Relaxed structures from a DFT study of In at the Σ19 (331)[1-10] symmetric tilt grain boundary in fcc Cu

They can include metastable forms and reference structures, such as a clean host or a free molecule. Learned potentials proposed many of the starting structures, and made any amorphous part.

A periodic cell (Cu223In), relaxed in r2SCAN with the first 40 atoms held:
224
Lattice="10.1135 0 0 5.0567 11.0209 0 0 0 23.4153" pbc="T T T"
Cu 6.321 10.588 0.041
Cu 8.849 10.588 0.041
Cu 11.377 10.588 0.041
Cu 13.906 10.588 0.041
Cu 3.793 7.366 0.924
Cu 6.321 7.366 0.924
Cu 8.849 7.366 0.924
Cu 11.377 7.366 0.924
Cu 2.528 1.456 1.102
Cu 5.057 1.456 1.102
Cu 7.585 1.456 1.102
Cu 10.113 1.456 1.102
Cu 3.793 3.481 1.735
Cu 6.321 3.481 1.735
Cu 8.849 3.481 1.735
Cu 11.377 3.481 1.735
Cu 5.057 9.271 1.764
Cu 7.585 9.271 1.764
Cu 10.113 9.271 1.764
Cu 12.641 9.271 1.764
Cu 2.528 3.761 21.651
Cu 5.057 3.761 21.651
Cu 7.585 3.761 21.651
Cu 10.113 3.761 21.651
Cu 6.321 8.992 21.681
Cu 8.849 8.992 21.681
Cu 11.377 8.992 21.681
Cu 13.906 8.992 21.681
Cu 5.057 6.966 22.313
Cu 7.585 6.966 22.313
Cu 10.113 6.966 22.313
Cu 12.641 6.966 22.313
Cu 1.264 1.856 22.492
Cu 3.793 1.856 22.492
Cu 6.321 1.856 22.492
Cu 8.849 1.856 22.492
Cu 3.793 5.078 23.374
Cu 6.321 5.078 23.374
Cu 8.849 5.078 23.374
Cu 11.377 5.078 23.374
Cu 5.056 5.628 2.31
Cu 7.584 5.628 2.31
Cu 10.112 5.627 2.305
Cu 12.641 5.626 2.305
Cu 1.262 0.129 2.709
Cu 3.79 0.129 2.709
Cu 6.319 0.13 2.709
Cu 8.847 0.129 2.709
Cu 3.791 7.694 3.333
Cu 6.318 7.693 3.336
Cu 8.845 7.694 3.333
Cu 11.375 7.695 3.331
Cu 2.527 2.154 3.475
Cu 5.055 2.155 3.478
Cu 7.583 2.155 3.478
Cu 10.111 2.154 3.475
Cu 3.792 4.239 4.111
Cu 6.319 4.241 4.115
Cu 8.847 4.239 4.112
Cu 11.376 4.237 4.107
Cu 5.055 9.69 4.271
Cu 7.581 9.691 4.271
Cu 10.11 9.691 4.269
Cu 12.64 9.691 4.269
Cu 5.054 6.25 4.915
Cu 7.583 6.25 4.915
Cu 10.111 6.247 4.901
Cu 12.64 6.247 4.901
Cu 1.262 0.691 5.128
Cu 3.79 0.69 5.128
Cu 6.318 0.69 5.13
Cu 8.847 0.69 5.128
Cu 2.527 2.743 5.843
Cu 5.055 2.744 5.848
Cu 7.581 2.744 5.848
Cu 10.109 2.743 5.843
Cu 3.792 8.257 5.834
Cu 6.318 8.256 5.842
Cu 8.844 8.257 5.834
Cu 11.375 8.256 5.828
Cu 11.374 4.796 6.542
Cu 3.791 4.8 6.554
Cu 6.317 4.803 6.562
Cu 8.844 4.799 6.554
Cu 5.056 10.27 6.757
Cu 7.579 10.27 6.757
Cu 10.108 10.266 6.754
Cu 12.64 10.266 6.755
Cu 5.055 6.822 7.411
Cu 7.582 6.822 7.411
Cu 10.108 6.814 7.38
Cu 12.642 6.814 7.38
Cu 1.26 1.25 7.575
Cu 3.789 1.245 7.575
Cu 6.317 1.241 7.577
Cu 8.845 1.245 7.575
Cu 2.526 3.33 8.212
Cu 5.055 3.328 8.218
Cu 7.579 3.328 8.218
Cu 10.107 3.33 8.212
Cu 6.318 8.84 8.34
Cu 8.835 8.845 8.327
Cu 11.375 8.837 8.318
Cu 13.915 8.845 8.328
Cu 3.801 5.351 8.983
Cu 6.318 5.353 8.994
Cu 8.834 5.351 8.983
Cu 11.374 5.353 8.955
Cu 5.055 10.885 9.379
Cu 7.578 10.885 9.379
Cu 10.108 10.87 9.377
Cu 12.639 10.87 9.378
Cu 10.067 7.29 9.813
Cu 12.678 7.29 9.815
Cu 5.067 7.271 9.894
Cu 7.564 7.272 9.893
Cu 1.258 1.997 9.961
Cu 3.79 1.984 9.954
Cu 6.314 1.977 9.956
Cu 8.839 1.983 9.955
Cu 2.542 3.998 10.595
Cu 5.06 3.992 10.604
Cu 7.572 3.991 10.604
Cu 10.09 3.998 10.595
Cu 11.37 9.14 10.76
Cu 6.313 9.165 10.774
Cu 8.836 9.156 10.77
Cu 13.904 9.155 10.771
Cu 3.884 5.942 11.622
Cu 6.312 5.931 11.63
Cu 8.738 5.942 11.621
Cu 6.325 0.397 11.75
In 11.367 6.09 11.728
Cu 1.269 0.42 11.759
Cu 3.799 0.408 11.752
Cu 8.852 0.408 11.753
Cu 11.38 3.601 12.638
Cu 3.791 3.678 12.654
Cu 6.323 3.676 12.652
Cu 8.855 3.68 12.655
Cu 5.054 9.536 12.808
Cu 7.587 9.536 12.807
Cu 10.112 9.535 12.813
Cu 12.642 9.534 12.813
Cu 6.322 7.513 13.433
Cu 2.543 1.739 13.475
Cu 5.063 1.749 13.46
Cu 7.583 1.749 13.46
Cu 10.103 1.74 13.476
Cu 3.783 7.51 13.461
Cu 8.861 7.51 13.461
Cu 11.378 7.6 13.687
Cu 5.059 5.387 14.048
Cu 7.583 5.387 14.048
Cu 2.537 5.367 14.128
Cu 10.106 5.367 14.131
Cu 6.322 10.884 14.416
Cu 8.849 10.884 14.418
Cu 11.379 10.878 14.418
Cu 13.908 10.884 14.418
Cu 3.797 3.304 15.062
Cu 6.322 3.308 15.057
Cu 8.847 3.303 15.062
Cu 11.379 3.297 15.064
Cu 5.066 8.86 15.191
Cu 7.58 8.86 15.191
Cu 10.087 8.898 15.254
Cu 12.672 8.898 15.253
Cu 6.322 6.776 15.833
Cu 3.793 6.783 15.853
Cu 8.85 6.783 15.853
Cu 11.378 6.785 15.944
Cu 2.528 1.314 15.996
Cu 5.057 1.313 15.988
Cu 7.586 1.312 15.988
Cu 10.115 1.313 15.996
Cu 5.057 4.758 16.633
Cu 7.586 4.758 16.633
Cu 2.529 4.747 16.655
Cu 10.114 4.747 16.655
Cu 6.322 10.326 16.857
Cu 8.839 10.337 16.871
Cu 11.378 10.338 16.875
Cu 13.917 10.337 16.871
Cu 1.264 2.741 17.572
Cu 3.795 2.744 17.566
Cu 6.321 2.748 17.56
Cu 8.847 2.743 17.567
Cu 5.057 8.268 17.567
Cu 7.585 8.268 17.567
Cu 10.11 8.278 17.602
Cu 12.644 8.278 17.602
Cu 3.791 6.202 18.281
Cu 6.32 6.203 18.272
Cu 8.85 6.202 18.281
Cu 11.377 6.196 18.317
Cu 2.525 0.749 18.508
Cu 10.116 0.748 18.508
Cu 5.055 0.751 18.506
Cu 7.586 0.75 18.506
Cu 2.529 4.176 19.14
Cu 5.057 4.182 19.131
Cu 7.584 4.182 19.131
Cu 10.112 4.176 19.14
Cu 6.32 9.756 19.303
Cu 8.847 9.761 19.312
Cu 11.377 9.764 19.317
Cu 13.907 9.761 19.312
Cu 5.055 7.666 19.934
Cu 7.583 7.666 19.934
Cu 10.11 7.666 19.949
Cu 12.641 7.667 19.949
Cu 1.264 2.188 20.084
Cu 3.793 2.189 20.081
Cu 6.321 2.191 20.078
Cu 8.848 2.189 20.081
Cu 3.793 5.638 20.702
Cu 6.32 5.64 20.699
Cu 8.848 5.638 20.703
Cu 11.377 5.634 20.715
Cu 2.528 0.12 21.109
Cu 5.057 0.122 21.11
Cu 7.585 0.122 21.11
Cu 10.114 0.12 21.109

A periodic cell (Cu223In), relaxed in r2SCAN with the first 40 atoms held:
224
Lattice="10.1135 0 0 5.0567 11.0209 0 0 0 23.4153" pbc="T T T"
Cu 6.321 10.588 0.041
Cu 8.849 10.588 0.041
Cu 11.377 10.588 0.041
Cu 13.906 10.588 0.041
Cu 3.793 7.366 0.924
Cu 6.321 7.366 0.924
Cu 8.849 7.366 0.924
Cu 11.377 7.366 0.924
Cu 2.528 1.456 1.102
Cu 5.057 1.456 1.102
Cu 7.585 1.456 1.102
Cu 10.113 1.456 1.102
Cu 3.793 3.481 1.735
Cu 6.321 3.481 1.735
Cu 8.849 3.481 1.735
Cu 11.377 3.481 1.735
Cu 5.057 9.271 1.764
Cu 7.585 9.271 1.764
Cu 10.113 9.271 1.764
Cu 12.641 9.271 1.764
Cu 2.528 3.761 21.651
Cu 5.057 3.761 21.651
Cu 7.585 3.761 21.651
Cu 10.113 3.761 21.651
Cu 6.321 8.992 21.681
Cu 8.849 8.992 21.681
Cu 11.377 8.992 21.681
Cu 13.906 8.992 21.681
Cu 5.057 6.966 22.313
Cu 7.585 6.966 22.313
Cu 10.113 6.966 22.313
Cu 12.641 6.966 22.313
Cu 1.264 1.856 22.492
Cu 3.793 1.856 22.492
Cu 6.321 1.856 22.492
Cu 8.849 1.856 22.492
Cu 3.793 5.078 23.374
Cu 6.321 5.078 23.374
Cu 8.849 5.078 23.374
Cu 11.377 5.078 23.374
Cu 5.056 5.628 2.31
Cu 7.583 5.627 2.307
Cu 10.112 5.626 2.303
Cu 12.641 5.627 2.306
Cu 1.262 0.126 2.718
Cu 3.79 0.125 2.712
Cu 6.319 0.125 2.712
Cu 8.847 0.125 2.718
Cu 3.791 7.698 3.337
Cu 6.317 7.698 3.337
Cu 8.845 7.694 3.332
Cu 11.376 7.694 3.332
Cu 2.526 2.145 3.481
Cu 5.055 2.146 3.478
Cu 7.584 2.144 3.481
Cu 10.111 2.144 3.485
Cu 3.791 4.232 4.107
Cu 6.318 4.232 4.108
Cu 8.847 4.231 4.105
Cu 11.376 4.231 4.105
Cu 5.054 9.69 4.285
Cu 7.582 9.687 4.282
Cu 10.111 9.681 4.271
Cu 12.639 9.687 4.282
Cu 5.055 6.247 4.909
Cu 7.58 6.244 4.901
Cu 10.112 6.243 4.894
Cu 12.643 6.245 4.901
Cu 3.789 0.673 5.137
Cu 6.32 0.673 5.137
Cu 1.263 0.673 5.155
Cu 8.847 0.674 5.156
Cu 2.52 2.735 5.845
Cu 5.054 2.731 5.846
Cu 7.589 2.735 5.845
Cu 8.842 8.244 5.837
Cu 11.38 8.245 5.838
Cu 3.793 8.256 5.85
Cu 6.316 8.256 5.849
Cu 10.111 2.729 5.853
Cu 3.792 4.784 6.54
Cu 6.315 4.784 6.541
Cu 8.847 4.79 6.533
Cu 11.375 4.79 6.533
Cu 7.58 10.246 6.8
Cu 10.11 10.229 6.754
Cu 12.641 10.246 6.801
Cu 5.054 10.251 6.802
Cu 5.055 6.81 7.403
Cu 7.572 6.8 7.388
Cu 10.111 6.803 7.38
Cu 12.651 6.8 7.389
Cu 1.252 1.24 7.609
Cu 8.855 1.24 7.61
Cu 3.76 1.27 7.559
Cu 6.348 1.27 7.56
Cu 2.516 3.329 8.221
Cu 5.054 3.309 8.23
Cu 7.592 3.329 8.222
Cu 10.111 3.332 8.219
Cu 8.816 8.744 8.365
Cu 11.407 8.744 8.366
Cu 6.309 8.8 8.38
Cu 13.914 8.8 8.38
Cu 3.797 5.332 8.947
Cu 6.311 5.333 8.948
Cu 8.845 5.351 8.94
Cu 11.376 5.351 8.94
Cu 5.054 10.87 9.43
Cu 7.503 10.867 9.445
Cu 12.719 10.868 9.445
In 10.111 10.841 9.459
Cu 5.053 7.199 9.923
Cu 7.553 7.186 9.906
Cu 10.109 7.192 9.896
Cu 12.666 7.184 9.905
Cu 1.245 2.04 10
Cu 8.86 2.039 10.001
Cu 3.742 2.076 10.039
Cu 6.363 2.076 10.039
Cu 2.51 4.104 10.606
Cu 5.053 4.088 10.61
Cu 7.596 4.103 10.607
Cu 10.11 4.093 10.602
Cu 6.305 9.085 10.823
Cu 13.907 9.083 10.824
Cu 8.807 8.971 10.902
Cu 11.407 8.966 10.906
Cu 3.789 5.957 11.694
Cu 6.314 5.957 11.694
Cu 8.845 5.983 11.68
Cu 11.371 5.984 11.679
Cu 1.255 0.41 11.754
Cu 3.758 0.41 11.806
Cu 6.357 0.408 11.806
Cu 8.862 0.41 11.754
Cu 3.789 3.654 12.623
Cu 6.326 3.654 12.623
Cu 8.855 3.679 12.631
Cu 11.374 3.68 12.631
Cu 5.055 9.566 12.838
Cu 10.11 9.582 12.847
Cu 7.559 9.572 12.852
Cu 12.664 9.571 12.853
Cu 2.516 1.764 13.478
Cu 5.057 1.756 13.477
Cu 7.598 1.763 13.477
Cu 10.114 1.763 13.465
Cu 3.794 7.542 13.469
Cu 6.316 7.542 13.469
Cu 8.845 7.559 13.461
Cu 11.378 7.559 13.461
Cu 2.528 5.396 14.028
Cu 5.056 5.385 14.027
Cu 7.584 5.396 14.028
Cu 10.113 5.406 14.03
Cu 6.314 10.909 14.445
Cu 8.844 10.906 14.445
Cu 11.383 10.906 14.445
Cu 13.912 10.909 14.445
Cu 3.792 3.325 15.047
Cu 6.322 3.325 15.047
Cu 8.851 3.329 15.049
Cu 11.376 3.329 15.049
Cu 5.057 8.875 15.212
Cu 7.584 8.875 15.217
Cu 10.114 8.877 15.216
Cu 12.644 8.875 15.217
Cu 3.793 6.778 15.836
Cu 6.32 6.778 15.835
Cu 8.849 6.782 15.832
Cu 11.378 6.782 15.832
Cu 2.526 1.338 16.003
Cu 5.056 1.336 16.003
Cu 7.586 1.338 16.003
Cu 10.113 1.342 16.002
Cu 2.529 4.764 16.63
Cu 5.057 4.762 16.63
Cu 7.585 4.764 16.63
Cu 10.113 4.766 16.631
Cu 6.32 10.339 16.868
Cu 8.849 10.339 16.869
Cu 11.377 10.339 16.869
Cu 13.906 10.339 16.868
Cu 3.792 2.762 17.568
Cu 6.321 2.762 17.568
Cu 8.849 2.764 17.569
Cu 11.377 2.764 17.569
Cu 5.056 8.272 17.572
Cu 7.584 8.272 17.575
Cu 10.113 8.272 17.574
Cu 12.642 8.272 17.575
Cu 3.792 6.206 18.273
Cu 6.32 6.206 18.273
Cu 8.848 6.207 18.272
Cu 11.377 6.207 18.272
Cu 2.527 0.757 18.506
Cu 5.056 0.757 18.506
Cu 7.584 0.757 18.506
Cu 10.113 0.758 18.505
Cu 2.528 4.19 19.135
Cu 5.056 4.19 19.135
Cu 7.584 4.19 19.135
Cu 10.113 4.191 19.135
Cu 6.32 9.762 19.307
Cu 8.848 9.761 19.306
Cu 11.377 9.761 19.306
Cu 13.905 9.762 19.306
Cu 5.055 7.668 19.935
Cu 7.583 7.668 19.936
Cu 10.111 7.668 19.936
Cu 12.64 7.668 19.936
Cu 1.263 2.196 20.08
Cu 3.792 2.196 20.08
Cu 6.321 2.196 20.08
Cu 8.849 2.196 20.08
Cu 3.792 5.642 20.701
Cu 6.32 5.642 20.701
Cu 8.848 5.642 20.701
Cu 11.377 5.642 20.701
Cu 2.528 0.122 21.107
Cu 5.057 0.122 21.107
Cu 7.585 0.122 21.106
Cu 10.113 0.122 21.107

A periodic cell (Cu223In), relaxed in r2SCAN with the first 40 atoms held:
224
Lattice="10.1135 0 0 5.0567 11.0209 0 0 0 23.4153" pbc="T T T"
Cu 6.321 10.588 0.041
Cu 8.849 10.588 0.041
Cu 11.377 10.588 0.041
Cu 13.906 10.588 0.041
Cu 3.793 7.366 0.924
Cu 6.321 7.366 0.924
Cu 8.849 7.366 0.924
Cu 11.377 7.366 0.924
Cu 2.528 1.456 1.102
Cu 5.057 1.456 1.102
Cu 7.585 1.456 1.102
Cu 10.113 1.456 1.102
Cu 3.793 3.481 1.735
Cu 6.321 3.481 1.735
Cu 8.849 3.481 1.735
Cu 11.377 3.481 1.735
Cu 5.057 9.271 1.764
Cu 7.585 9.271 1.764
Cu 10.113 9.271 1.764
Cu 12.641 9.271 1.764
Cu 2.528 3.761 21.651
Cu 5.057 3.761 21.651
Cu 7.585 3.761 21.651
Cu 10.113 3.761 21.651
Cu 6.321 8.992 21.681
Cu 8.849 8.992 21.681
Cu 11.377 8.992 21.681
Cu 13.906 8.992 21.681
Cu 5.057 6.966 22.313
Cu 7.585 6.966 22.313
Cu 10.113 6.966 22.313
Cu 12.641 6.966 22.313
Cu 1.264 1.856 22.492
Cu 3.793 1.856 22.492
Cu 6.321 1.856 22.492
Cu 8.849 1.856 22.492
Cu 3.793 5.078 23.374
Cu 6.321 5.078 23.374
Cu 8.849 5.078 23.374
Cu 11.377 5.078 23.374
Cu 5.055 5.628 2.306
Cu 7.584 5.629 2.307
Cu 10.112 5.629 2.307
Cu 12.64 5.629 2.306
Cu 1.262 0.129 2.711
Cu 3.791 0.13 2.714
Cu 6.319 0.13 2.715
Cu 8.847 0.13 2.715
Cu 3.788 7.703 3.332
Cu 6.318 7.702 3.331
Cu 8.847 7.703 3.332
Cu 11.374 7.704 3.333
Cu 2.526 2.151 3.482
Cu 5.054 2.15 3.484
Cu 7.583 2.15 3.485
Cu 10.111 2.151 3.483
Cu 3.79 4.238 4.107
Cu 6.318 4.238 4.109
Cu 8.847 4.238 4.107
Cu 11.375 4.239 4.106
Cu 5.053 9.697 4.275
Cu 7.583 9.697 4.275
Cu 10.111 9.698 4.28
Cu 12.638 9.698 4.28
Cu 5.053 6.257 4.897
Cu 7.583 6.257 4.897
Cu 10.111 6.256 4.9
Cu 12.638 6.256 4.899
Cu 1.261 0.682 5.139
Cu 3.789 0.685 5.149
Cu 8.847 0.685 5.149
Cu 6.318 0.686 5.152
Cu 6.318 8.268 5.83
Cu 8.848 8.267 5.836
Cu 11.374 8.267 5.841
Cu 13.901 8.266 5.835
Cu 2.525 2.741 5.851
Cu 5.053 2.74 5.854
Cu 7.582 2.74 5.854
Cu 10.109 2.74 5.851
Cu 3.791 4.807 6.531
Cu 6.317 4.809 6.536
Cu 8.842 4.807 6.532
Cu 11.373 4.801 6.535
Cu 5.051 10.258 6.786
Cu 7.583 10.258 6.786
Cu 10.111 10.263 6.793
Cu 12.636 10.263 6.793
Cu 5.057 6.837 7.382
Cu 7.578 6.837 7.382
Cu 10.109 6.83 7.388
Cu 12.639 6.829 7.387
Cu 1.26 1.247 7.576
Cu 8.842 1.25 7.605
Cu 3.791 1.25 7.604
Cu 6.316 1.251 7.609
Cu 5.062 3.35 8.214
Cu 7.57 3.35 8.215
Cu 2.543 3.352 8.214
Cu 10.089 3.352 8.215
Cu 6.318 8.811 8.359
Cu 8.855 8.805 8.359
Cu 11.374 8.809 8.366
Cu 13.894 8.805 8.358
Cu 3.807 5.382 8.928
Cu 6.317 5.382 8.943
Cu 8.827 5.383 8.928
Cu 11.374 5.376 8.93
Cu 5.024 10.818 9.379
Cu 7.608 10.819 9.381
Cu 10.118 10.875 9.411
Cu 12.627 10.875 9.411
Cu 5.051 7.234 9.908
Cu 7.58 7.234 9.908
Cu 10.107 7.215 9.92
Cu 12.637 7.215 9.92
Cu 3.872 2.042 9.994
Cu 6.313 2.04 9.998
Cu 8.753 2.042 9.996
In 1.255 2.008 10.226
Cu 5.062 4.109 10.597
Cu 7.57 4.111 10.597
Cu 2.565 4.204 10.611
Cu 10.067 4.207 10.61
Cu 6.314 9.091 10.804
Cu 8.85 9.109 10.79
Cu 11.37 9.108 10.791
Cu 13.891 9.11 10.79
Cu 3.78 0.381 11.75
Cu 6.327 0.395 11.739
Cu 8.873 0.38 11.75
Cu 3.813 6.006 11.703
Cu 6.313 5.979 11.675
Cu 8.812 6.006 11.702
Cu 11.37 6.016 11.709
Cu 1.27 0.231 11.94
Cu 3.803 3.681 12.63
Cu 6.323 3.67 12.625
Cu 8.843 3.681 12.629
Cu 11.379 3.706 12.633
Cu 5.029 9.448 12.843
Cu 7.613 9.446 12.843
Cu 10.118 9.53 12.817
Cu 12.637 9.53 12.817
Cu 5.056 1.747 13.443
Cu 7.591 1.746 13.443
Cu 2.528 1.765 13.467
Cu 10.119 1.764 13.466
Cu 3.769 7.506 13.527
Cu 6.322 7.489 13.51
Cu 8.875 7.506 13.526
Cu 11.378 7.537 13.515
Cu 2.528 5.376 14.057
Cu 5.057 5.372 14.057
Cu 7.586 5.371 14.057
Cu 10.115 5.376 14.057
Cu 6.323 10.861 14.431
Cu 8.843 10.885 14.407
Cu 11.379 10.89 14.411
Cu 13.916 10.884 14.406
Cu 3.794 3.306 15.046
Cu 6.322 3.302 15.041
Cu 8.851 3.306 15.046
Cu 11.379 3.312 15.051
Cu 5.059 8.855 15.231
Cu 7.588 8.855 15.231
Cu 10.114 8.879 15.221
Cu 12.645 8.879 15.221
Cu 3.793 6.767 15.869
Cu 6.322 6.764 15.868
Cu 8.851 6.767 15.869
Cu 11.379 6.774 15.859
Cu 2.527 1.315 15.986
Cu 5.055 1.316 15.979
Cu 7.588 1.316 15.979
Cu 10.117 1.315 15.986
Cu 2.53 4.747 16.639
Cu 5.058 4.741 16.637
Cu 7.586 4.741 16.637
Cu 10.114 4.747 16.639
Cu 6.322 10.329 16.869
Cu 8.848 10.334 16.861
Cu 11.378 10.336 16.861
Cu 13.909 10.334 16.86
Cu 1.264 2.744 17.563
Cu 3.792 2.741 17.561
Cu 6.321 2.739 17.559
Cu 8.85 2.741 17.561
Cu 5.057 8.267 17.588
Cu 7.586 8.267 17.588
Cu 10.114 8.27 17.58
Cu 12.642 8.27 17.58
Cu 3.793 6.195 18.285
Cu 6.321 6.194 18.284
Cu 8.849 6.196 18.285
Cu 11.378 6.198 18.282
Cu 2.527 0.748 18.504
Cu 5.056 0.747 18.5
Cu 7.586 0.747 18.5
Cu 10.113 0.748 18.503
Cu 2.529 4.177 19.135
Cu 5.057 4.174 19.134
Cu 7.585 4.174 19.134
Cu 10.113 4.176 19.134
Cu 6.32 9.758 19.311
Cu 8.848 9.758 19.307
Cu 11.377 9.758 19.307
Cu 13.905 9.759 19.307
Cu 5.056 7.664 19.942
Cu 7.583 7.664 19.942
Cu 10.112 7.665 19.939
Cu 12.641 7.665 19.939
Cu 1.264 2.188 20.079
Cu 3.792 2.187 20.079
Cu 6.321 2.185 20.078
Cu 8.849 2.187 20.079
Cu 3.792 5.637 20.703
Cu 6.321 5.636 20.703
Cu 8.849 5.637 20.703
Cu 11.377 5.638 20.702
Cu 2.528 0.12 21.108
Cu 5.057 0.12 21.108
Cu 7.585 0.119 21.108
Cu 10.113 0.12 21.109

A periodic cell (Cu223In), relaxed in r2SCAN with the first 40 atoms held:
224
Lattice="10.1135 0 0 5.0567 11.0209 0 0 0 23.4153" pbc="T T T"
Cu 6.321 10.588 0.041
Cu 8.849 10.588 0.041
Cu 11.377 10.588 0.041
Cu 13.906 10.588 0.041
Cu 3.793 7.366 0.924
Cu 6.321 7.366 0.924
Cu 8.849 7.366 0.924
Cu 11.377 7.366 0.924
Cu 2.528 1.456 1.102
Cu 5.057 1.456 1.102
Cu 7.585 1.456 1.102
Cu 10.113 1.456 1.102
Cu 3.793 3.481 1.735
Cu 6.321 3.481 1.735
Cu 8.849 3.481 1.735
Cu 11.377 3.481 1.735
Cu 5.057 9.271 1.764
Cu 7.585 9.271 1.764
Cu 10.113 9.271 1.764
Cu 12.641 9.271 1.764
Cu 2.528 3.761 21.651
Cu 5.057 3.761 21.651
Cu 7.585 3.761 21.651
Cu 10.113 3.761 21.651
Cu 6.321 8.992 21.681
Cu 8.849 8.992 21.681
Cu 11.377 8.992 21.681
Cu 13.906 8.992 21.681
Cu 5.057 6.966 22.313
Cu 7.585 6.966 22.313
Cu 10.113 6.966 22.313
Cu 12.641 6.966 22.313
Cu 1.264 1.856 22.492
Cu 3.793 1.856 22.492
Cu 6.321 1.856 22.492
Cu 8.849 1.856 22.492
Cu 3.793 5.078 23.374
Cu 6.321 5.078 23.374
Cu 8.849 5.078 23.374
Cu 11.377 5.078 23.374
Cu 5.056 5.633 2.309
Cu 7.584 5.633 2.308
Cu 10.112 5.631 2.303
Cu 12.641 5.632 2.307
Cu 1.262 0.132 2.712
Cu 3.79 0.132 2.71
Cu 6.319 0.131 2.71
Cu 8.847 0.131 2.712
Cu 3.79 7.701 3.34
Cu 6.317 7.701 3.34
Cu 8.845 7.7 3.337
Cu 11.375 7.7 3.337
Cu 2.526 2.166 3.473
Cu 5.054 2.168 3.474
Cu 7.583 2.166 3.474
Cu 10.111 2.165 3.474
Cu 3.79 4.262 4.113
Cu 6.318 4.262 4.114
Cu 8.846 4.26 4.109
Cu 11.376 4.26 4.108
Cu 5.053 9.699 4.282
Cu 7.581 9.696 4.278
Cu 10.11 9.695 4.275
Cu 12.639 9.696 4.278
Cu 5.054 6.27 4.928
Cu 7.581 6.269 4.923
Cu 10.111 6.265 4.914
Cu 12.64 6.269 4.924
Cu 1.26 0.709 5.127
Cu 3.79 0.707 5.12
Cu 6.318 0.707 5.12
Cu 8.848 0.709 5.127
Cu 2.526 2.78 5.833
Cu 5.053 2.78 5.837
Cu 7.581 2.78 5.833
Cu 10.11 2.782 5.834
Cu 6.316 8.27 5.858
Cu 8.845 8.265 5.852
Cu 11.375 8.265 5.852
Cu 13.904 8.27 5.858
Cu 3.79 4.837 6.572
Cu 6.316 4.837 6.572
Cu 8.842 4.833 6.559
Cu 11.377 4.833 6.559
Cu 5.053 10.289 6.774
Cu 7.574 10.29 6.757
Cu 10.11 10.284 6.753
Cu 12.645 10.29 6.757
Cu 5.054 6.849 7.446
Cu 7.576 6.849 7.444
Cu 10.11 6.836 7.425
Cu 12.645 6.849 7.444
Cu 1.253 1.305 7.549
Cu 3.786 1.292 7.537
Cu 6.318 1.292 7.538
Cu 8.852 1.304 7.549
Cu 2.531 3.363 8.211
Cu 5.052 3.365 8.216
Cu 7.573 3.363 8.211
Cu 10.109 3.379 8.215
Cu 8.828 8.862 8.334
Cu 11.395 8.862 8.335
Cu 6.314 8.848 8.36
Cu 13.908 8.848 8.361
Cu 3.8 5.39 9.02
Cu 6.306 5.39 9.02
Cu 8.812 5.372 8.992
Cu 11.407 5.371 8.992
Cu 10.108 10.95 9.296
Cu 5.052 10.951 9.345
Cu 7.547 10.966 9.297
Cu 12.67 10.965 9.3
Cu 3.784 2.007 9.936
Cu 6.316 2.007 9.937
Cu 1.249 2.042 9.959
Cu 8.852 2.042 9.959
Cu 5.051 7.293 9.983
Cu 7.519 7.295 10.013
Cu 12.697 7.295 10.011
In 10.108 7.307 10.23
Cu 2.541 4.013 10.604
Cu 5.051 3.998 10.611
Cu 7.562 4.012 10.604
Cu 10.108 4.065 10.612
Cu 8.755 9.404 10.718
Cu 11.455 9.404 10.719
Cu 6.288 9.262 10.752
Cu 13.923 9.261 10.753
Cu 3.817 5.884 11.68
Cu 6.279 5.883 11.68
Cu 1.279 0.472 11.773
Cu 3.807 0.524 11.81
Cu 6.319 0.524 11.812
Cu 8.847 0.472 11.774
Cu 8.742 5.79 11.816
Cu 11.468 5.788 11.817
Cu 8.858 3.507 12.615
Cu 11.374 3.506 12.614
Cu 3.787 3.592 12.643
Cu 6.33 3.592 12.644
Cu 5.056 9.545 12.811
Cu 7.58 9.542 12.806
Cu 10.112 9.539 12.761
Cu 12.645 9.543 12.806
Cu 3.788 7.501 13.44
Cu 6.327 7.5 13.44
Cu 10.117 1.678 13.549
Cu 8.854 7.509 13.462
Cu 11.374 7.51 13.462
Cu 2.536 1.707 13.558
Cu 5.059 1.74 13.564
Cu 7.584 1.708 13.559
Cu 5.057 5.347 14.029
Cu 10.114 5.32 14.031
Cu 2.532 5.331 14.052
Cu 7.582 5.331 14.054
Cu 8.859 10.837 14.436
Cu 11.371 10.837 14.436
Cu 6.328 10.833 14.456
Cu 13.903 10.834 14.456
Cu 3.793 3.299 15.083
Cu 6.323 3.298 15.084
Cu 8.852 3.287 15.07
Cu 11.378 3.287 15.07
Cu 5.059 8.818 15.193
Cu 7.588 8.823 15.197
Cu 10.116 8.83 15.19
Cu 12.643 8.824 15.197
Cu 3.793 6.741 15.829
Cu 6.322 6.74 15.829
Cu 8.853 6.739 15.832
Cu 11.377 6.739 15.831
Cu 2.532 1.285 16.024
Cu 5.057 1.285 16.024
Cu 7.583 1.284 16.025
Cu 10.114 1.285 16.026
Cu 2.527 4.737 16.646
Cu 5.058 4.741 16.646
Cu 7.589 4.736 16.647
Cu 10.115 4.733 16.642
Cu 6.321 10.29 16.873
Cu 8.85 10.293 16.867
Cu 11.378 10.293 16.867
Cu 13.907 10.29 16.873
Cu 1.265 2.732 17.578
Cu 3.794 2.733 17.58
Cu 6.32 2.733 17.58
Cu 8.849 2.732 17.578
Cu 5.057 8.236 17.566
Cu 7.586 8.236 17.567
Cu 10.114 8.238 17.563
Cu 12.642 8.236 17.567
Cu 3.792 6.185 18.278
Cu 6.322 6.185 18.278
Cu 8.85 6.185 18.278
Cu 11.377 6.185 18.277
Cu 2.528 0.728 18.512
Cu 5.056 0.727 18.511
Cu 7.585 0.728 18.512
Cu 10.113 0.728 18.513
Cu 2.528 4.173 19.141
Cu 5.057 4.173 19.141
Cu 7.585 4.173 19.142
Cu 10.113 4.172 19.14
Cu 6.321 9.739 19.307
Cu 8.849 9.738 19.305
Cu 11.377 9.738 19.305
Cu 13.906 9.739 19.307
Cu 5.055 7.655 19.936
Cu 7.584 7.655 19.936
Cu 10.112 7.657 19.935
Cu 12.64 7.656 19.936
Cu 1.264 2.181 20.082
Cu 3.792 2.18 20.082
Cu 6.32 2.18 20.082
Cu 8.849 2.18 20.082
Cu 3.792 5.636 20.704
Cu 6.321 5.636 20.704
Cu 8.849 5.636 20.703
Cu 11.377 5.636 20.703
Cu 2.529 0.115 21.107
Cu 5.057 0.115 21.106
Cu 7.585 0.115 21.106
Cu 10.114 0.115 21.107
